Simulation summary

At the G0W0 from r2SCAN (with r2SCAN's spin-orbit coupling added) level, BaSr2Be4Si4B4O21 (Pmn21) shows a computed G0W0+SOC direct band gap of 9.77 eV and a computed minimum direct gap minus fundamental gap from G0W0 with spin-orbit coupling of 0.30 eV.